Zn at the Cu Σ11 (332) symmetric tilt GB with [1-10] tilt axis (fcc), solute on the Cu site 2.4 Å away from the interface plane, boundary area of 1.20 nm² per solute atom by r2SCAN (remark: this method missed its lab check) → segregation energy relative to a substitutional site in bulk Cu (negative = favorable segregation) 0.00 eV
RuTi [Pm-3m], O migration by the interstitial mechanism, under 1 bar of O2, as if the solution stayed dilute and no compound formed by r2SCAN + harmonic transition-state theory (remark: not checked against measurements; beyond the dilute limit, so only a formal value) → log₁₀ of the permeability Φ (atoms m⁻¹ s⁻¹) at 100 °C 13.8, log₁₀ of the permeability Φ (atoms m⁻¹ s⁻¹) at 400 °C 15.8, log₁₀ of the permeability Φ (atoms m⁻¹ s⁻¹) at 800 °C 16.8
V-doped 4H-SiC (P6₃mc, 1.3×10²¹ cm⁻³, 2.78% of C sites substituted), ordered neutral dopant array, h-type site with 4 silicon neighbours, undoped r2SCAN cell, mirror (m) site symmetry, no spin-orbit coupling by HSE06 on r2SCAN geometries (remark: not checked against measurements; another form is close in energy, and other methods may prefer it) → doping-induced valence band edge shift (aligned at the host cores) -0.131 eV, spectral weight retained by the valence band edge 81 %, V character of the VBM 1.1 %, difference in valence band edge energy between spin channels (minority minus majority) 0.013 eV, ΔE<sub>C</sub> on doping (host-core aligned) -0.037 eV, conduction-band-edge spectral weight after doping 85 %
c-BN, C–C complex (C<sub>N</sub>–C<sub>N</sub>), in the q = 0 charge state by r2SCAN → Bader partial charge q on one boron atom lying 1.2 Å from the defect center 1.98 e, 4-atom average of the B net atomic charge (Bader) at 2.0 Å from the defect center 2.12 e, 2-atom average of the N net atomic charge (Bader) at 2.2 Å from the defect center -2.17 e, 2-atom average of the B net atomic charge (Bader) at 2.7 Å from the defect center 2.08 e, 3-atom average of the N net atomic charge (Bader) at 2.9 Å from the defect center -2.20 e, 2-atom average of the N net atomic charge (Bader) at 3.3 Å from the defect center -2.18 e
aqueous cleavage of the Si-Si bond of SiH2(NH2)-SiH3 (a cluster model of silicon-rich nitride) by F⁻, explicit solvation by 3 further H2O, 1 mol dm⁻³ etchant, associative mechanism as an alternative to the lowest route found by r2SCAN-D4/SMD//B3LYP-D4 (remark: this method missed its lab check; rough, as a constrained structure stands in for a saddle) → activation free energy at 25 °C (largest rise from the reactants or any earlier minimum) 66.3 kJ/mol
interstitial Ir in amorphous HfAl<sub>2</sub>O<sub>5</sub>, q = 0, average of the lowest-energy sites of the cells by HSE06 on r2SCAN geometries (remark: not checked against measurements; a learned potential made the glass; the glass settled further in some cells) → E<sub>sol</sub> (ref. free Ir atom) -2.58 eV
a-InGaZnO (In:Ga:Zn = 5:1:3), O atom (of a hydroxyl; neighbours Zn at 2.20 Å (which has 5 O), In at 2.25 Å (6 O), In at 2.32 Å (5 O), In at 2.46 Å (6 O); H at 0.975 Å; 0.98 Å from the defect) at interstitial H (charge +1; as a hydroxyl; nearest metals Zn at 2.6 Å, In at 2.6 Å, In at 2.7 Å, In at 2.7 Å and In at 2.8 Å) by HSE06 ΔSCF on r2SCAN geometries (remark: a learned potential made the glass; without the cell's charged background, about 0.2 eV higher per unit of positive charge) → ΔBE(O 1s) relative to the O mean in the defect-free film 1.57 eV
Ni(CH2CHCH)Cp adsorbed on Al-terminated NiAl(100) by rev-vdW-DF2 → shortest Ni–Al bond length between adsorbate and surface 2.32 Å, minimum Ni(ads)-Ni(surf) bond distance 2.76 Å, shortest C–Al bond length between adsorbate and surface 1.97 Å, maximum C–C bond distance in the adsorbate 1.57 Å, longest nickel-carbon bond length in the adsorbate 2.33 Å
Si-Si bond-breaking attack of HF<sub>2</sub>⁻(aq) on the Si(SiH<sub>3</sub>)(OH)<sub>2</sub>-SiH<sub>3</sub> cluster model of silicon, microsolvated by 4 extra waters, 1 mol/L etchant, associative route by LC-ωPBE-D3(BJ)/SMD//B3LYP-D4 (remark: this method missed its lab check) → activation free energy at 25 °C (largest rise from the reactants or any earlier minimum) 67.4 kJ/mol, per-bond log10 TST rate (rate in s⁻¹) for 1 M etchant at T = 25 °C 1.0
solid Mn(C7H11)(PMe3)(CO)2 (C7H11 has SMILES C=C(C)[CH-]C(=C)C), molecular crystal, space group Pnma, Z = 4 by rev-vdW-DF2 (remark: this method missed its lab check on differences between like compounds; probably too high, as the crystal has no thermal expansion or disorder; a very soft mode may overstate the entropy and pressure) → entropy of sublimation at 298 K and 1 bar 229 J/(mol K)
reaction Rh(MeCp)(chd)* → Rh(MeCp)* + chd* on Rh(211) precovered with 1.7 (MeCp) per nm², 1.78 nm² cell, chd: 1,3-cyclohexadiene by harmonic transition-state theory on optB88-vdW//rev-vdW-DF2 (remark: the same calculation in rev-vdW-DF2 missed its lab check on clean surfaces' barriers; the layer has a lower arrangement that the search missed; DFT didn't follow the whole path; may be too fast, as any rise to the separated fragments isn't counted) → log10(reaction probability per collision from the gas) at 300 °C, site blocking by the layer ignored 0.0
cleavage of oxygen from surface-bound CO<sub>2</sub>, with CO and O both staying adsorbed, on Ni<sub>2</sub>Al<sub>3</sub>(10-11) terminated by aluminum by harmonic transition-state theory on RPBE//rev-vdW-DF2 → decadic logarithm of the forward rate coefficient in s⁻¹ at 200 °C 5.2, decadic logarithm of the forward rate coefficient in s⁻¹ at 300 °C 6.6, decadic logarithm of the forward rate coefficient in s⁻¹ at 400 °C 7.6, 300 °C reverse rate constant per site at unit coverages, log10(k/s⁻¹) 0.7, log10 of the fraction of gas-phase collisions with the surface that lead to reaction at 300 °C -0.2
Si-I, Mn–Au complex (Mn<sub>i</sub>–Au<sub>Si</sub>), charge 0, spin 2, about Cs symmetry, nucleus: Si with 4 Si at 2.35 to 2.42 Å and 1 Mn at 2.77 Å, 2.77 Å from the atom with the most spin by r2SCAN on HSE06 geometries (remark: sensitive to the k-mesh) → spin density integrated over the atom's Voronoi cell 0.030 electrons
Si at the Al Σ11 (332) symmetric tilt GB with [1-10] tilt axis (fcc), solute on the Al site 1.7 Å away from the interface plane, boundary area of 1.12 nm² per solute atom by r2SCAN (remark: this method missed its lab check) → segregation energy relative to a substitutional site in bulk Al (negative = favorable segregation) -0.05 eV
gaseous Ru(vtms)(CO)4, name: tetracarbonyl(vinyltrimethylsilane)ruthenium by binary-encounter-Bethe (BEB) theory on Hartree-Fock orbitals with an ωB97M-V threshold (remark: not checked against measurements) → total EI cross section (50 eV) 28.1 Å², total EI cross section (70 eV) 30.6 Å², total EI cross section (100 eV) 30.5 Å², total EI cross section (200 eV) 25.1 Å², total EI cross section (500 eV) 15.1 Å², total EI cross section (1000 eV) 9.28 Å²
cubic diamond (C), C–Be complex (C<sub>i</sub>–Be<sub>C</sub>), charge -1, spin 1/2, about C1 symmetry, nucleus: C with 4 C at 1.48 to 1.56 Å, 2.05 Å from the atom with the most spin by r2SCAN on HSE06 geometries (remark: this charge is never the stable one; in a test radical the isotropic part was over 25% off the all-electron value) → ¹³C isotropic hyperfine parameter a<sub>iso</sub> 52.7 MHz, ¹³C anisotropic hyperfine parameter b (A∥ = a + 2b) 3.54 MHz
polar orthorhombic (Pca21) HfO<sub>2</sub> with Mg on 6.25% of the cation sites and Mo on 6.25% of the cation sites, fully relaxed Hf<sub>28</sub>Mg<sub>2</sub>Mo<sub>2</sub>O<sub>64</sub> supercell, one special quasi-random structure by r2SCAN+rVV10 (remark: not checked against measurements) → calculated electronic band gap (counting any defect levels) 2.13 eV
the reaction Rh(CH2CHCH2)(CO)2* → Rh(CH2CHCH2)(CO)* + CO* on Si-terminated MnP-type RhSi(011) (axes b < a < c) precovered with 3.8 N(CH3)2 per nm², 1.58 nm² cell by RPBE//rev-vdW-DF2 → apparent activation energy relative to the gas-phase reactant 1.72 eV
amorphous Ga-Zn-O with Ga:Zn = 5:1, Ga atom (bonded to 4 O; 3.23 Å from the defect) at an O vacancy holding one H (charge -1; as H on metal; the missing O was bonded to 3 Ga; nearest metals Ga at 1.6 Å, Ga at 1.7 Å, Ga at 2.2 Å, Ga at 3.2 Å and Ga at 3.3 Å) by LAK on r2SCAN geometries (remark: such values missed their lab check; a learned potential made the glass; metals trap two of the electrons; the sign means little, as η is near 1) → ⁷¹Ga quadrupolar coupling constant C_Q -20.8 MHz
ordered Ga<sub>0.5</sub>Al<sub>0.5</sub>Sb [P-4m2, No. 115], Mo in an interstitial position (Mo<sub>i</sub>), ordered alloy, elemental reference states for all atomic chemical potentials by r2SCAN+rVV10 with HSE06 band edges (remark: a lower state may be missing; not checked against measurements) → ΔH<sub>f</sub> (E<sub>F</sub> = E<sub>VBM</sub> + E<sub>g</sub>/2) 2.96 eV, lowest-formation-energy charge state at midgap 0.00 e
V_O near an interface of Hf<sub>0.5</sub>Zr<sub>0.5</sub>O<sub>2</sub>/SiO<sub>2</sub>/Si(001), 2.7 Å into the amorphous SiO2 from interface 2, the first interface of SiO2 with Hf0.5Zr0.5O2, at a site bonded to 2 Si by HSE06 (remark: one site in one model; not converged with the cell's size; this method missed its lab check) → E<sub>t</sub> − E<sub>v</sub> (+2/0), Si 0.02 eV, E<sub>CBM</sub>(Si) − ε(+2/0) 1.10 eV, +2/0 CTL referenced to the VBM of amorphous SiO<sub>2</sub> 3.71 eV, (+2/0) charge transition level below the CBM of amorphous SiO<sub>2</sub> 3.76 eV, +2/0 CTL referenced to the VBM of amorphous Hf<sub>0.5</sub>Zr<sub>0.5</sub>O<sub>2</sub> 3.13 eV, (+2/0) charge transition level below the CBM of amorphous Hf<sub>0.5</sub>Zr<sub>0.5</sub>O<sub>2</sub> 2.18 eV
(101) surface of α-cristobalite SiO<sub>2</sub> with 4.9 Q³ silanols/nm², band of the antisymmetric N-C stretch of CH3 bonded to N (the higher in wavenumber of 2 such; one mode per cell) at the reacting site after the step O-H* + SiMe2(NMe2)2 → O-SiMe(NMe2)2* + CH4, A<sub>cell</sub> = 1.6 nm² by PBEsol (remark: the product may have lower forms) → d<sub>avg</sub> of the bonds involved in the stretching mode 1.444 Å
Cl-terminated Ge(111) (one Cl per top Ge atom) with 3.2 Cl per nm² additionally adsorbed, reaction 1/2 Cl2(g) → Cl(surface), A = 1.25 nm² per surface cell by RPBE//r2SCAN+rVV10 (remark: r2SCAN+rVV10 missed its lab check on metals; a rebuilt layer, which a real surface needn't reach) → mean ΔE<sub>rxn</sub> from zero up to this coverage -0.57 eV, mean energy change of the reaction on going from 1.6 nm⁻² to this coverage -0.98 eV
GaN(10-10) terminated with one F per top Ga and one H per top N, after adsorption of 6.1 HF per nm², A = 0.99 nm² per surface cell by r2SCAN+rVV10 (remark: a rebuilt layer, which a real surface needn't reach) → total number of ruptured back bonds in the cell 6
As1 B1 [F-43m, No. 216], pure shear stress on the (110) plane in the [1-10] direction by r2SCAN → change in volume when sheared to 21% strain -0.3 %, change in volume when sheared to 24.5% strain -0.5 %, change in volume when sheared to 28% strain -0.9 %, change in volume when sheared to 31.5% strain -1.3 %, change in volume when sheared to 35% strain -1.7 %, change in volume when sheared to 38.5% strain -2.1 %
MoO<sub>2</sub>Br<sub>2</sub>(ads) → MoO<sub>2</sub>Br(ads) + Br(ads) on Mo(110) at a CO precoverage of 10.7 nm⁻², lateral cell area: 1.12 nm² by r2SCAN+rVV10//rev-vdW-DF2 (remark: the same calculation in rev-vdW-DF2 missed its lab check on clean surfaces' barriers; it may split as it lands; the saddle has no imaginary mode on a rigid slab) → E<sub>TS</sub> − E<sub>IS</sub>, with the adsorbed reactant as initial state 0.81 eV
argutite (GeO<sub>2</sub>), Si–Ga complex (Si<sub>Ge</sub>–Ga<sub>Ge</sub>), charge +1, spin 1, about Cs symmetry, nucleus: Ge with 6 O at 1.82 to 1.98 Å, 1.98 Å from the atom with the most spin by HSE06 → ⁷³Ge quadrupolar coupling constant 20.7 MHz, η 0.16, spin density integrated over the atom's Voronoi cell -0.008 electrons, local s-channel spin population (PAW-sphere projection) -0.003 electrons, site-projected net spin of p character (PAW sphere) -0.007 electrons, integrated d spin density inside the atomic PAW sphere -0.002 electrons
ordered Hf<sub>0.5</sub>Zr<sub>0.5</sub>O<sub>2</sub> [Pc, No. 7], Mn-on-Hf substitution (Mn<sub>Hf</sub>), polar orthorhombic phase, Hf and Zr in alternate (001) planes, charge -1, spin 2, about C1 symmetry, nucleus: Mn with 6 O at 1.93 to 2.44 Å, part of the defect and with the most spin by DD-PBE0 on HSE06 geometries (remark: not checked against measurements; the sign means little, as η is near 1) → ⁵⁵Mn quadrupole coupling constant C<sub>Q</sub> -33.3 MHz
gas-phase reaction Si(CH<sub>3</sub>)<sub>4</sub> + PH<sub>3</sub> → CH<sub>3</sub>Si(CH<sub>3</sub>)<sub>2</sub>PH<sub>2</sub> + CH<sub>4</sub> by ωB97X-D3(BJ) → ΔS‡ (298 K, 1 bar, singlet path, vs. separated reactants) -138.1 J/(mol K), ΔZPVE from the separated reactants to the singlet TS 2.1 kJ/mol
saddle point for F migration into the Co/Si-terminated (100) surface of CoSi, the least strongly bound of 5.1 F/nm² adsorbed atoms (4 per cell), the others staying on the surface, on the path between its preferred site in the top 2.15 Å and its preferred site 2.15 to 4.3 Å below the surface by rev-vdW-DF2 (remark: the saddle leads to a state with a displaced host atom) → lower of the two F vibrational frequencies perpendicular to the path (host atoms fixed) 279 1/cm, larger of the two fluorine normal-mode frequencies transverse to the reaction path with the host immobilized 360 1/cm
hydroxylated α-Al2O3(0001), with 15.3 bridging OH per nm², band of the Al-O stretch of OH bonded to two Al (mixed with the bend of OH bonded to two Al; 2 modes per cell) at the reacting site before the step O-H* + O-Hf(OH)3* → (O)2Hf(OH)2* + H2O (earlier: HfCl4 binds at O-H and loses Cl as HCl, then H2O replaces the grafted group's Cl with OH, releasing HCl (three times)), 1.4 nm² cell by rev-vdW-DF2 (remark: such values missed their lab check in r2SCAN+rVV10; less sure, as it couples to atoms that were held) → harmonic vibrational frequency (intensity-weighted average) 689 1/cm
PtAl2 [Fm-3m], interstitial O, under 1 bar each of H2O and H2, if no compound forms by RPBE on rescaled r2SCAN geometries (remark: not checked against measurements; the lowest interstitial has a host atom off its site, which may take a high barrier to reach; in the undisturbed crystal it would dissolve less, bind to vacancies more strongly and perhaps move faster) → common logarithm of the equilibrium O-to-host atom ratio in solid solution at 100 °C -6.8, common logarithm of the equilibrium O-to-host atom ratio in solid solution at 400 °C -4.0, common logarithm of the equilibrium O-to-host atom ratio in solid solution at 800 °C -2.6